Simulation summary

r2SCAN+rVV10 gives Sc7InGa2S12 (P-1) a formation enthalpy of -1.80 eV/atom.
r2SCAN gives Na3Ta7N12 (C2/m) a net magnetization of 0.00 μB/atom.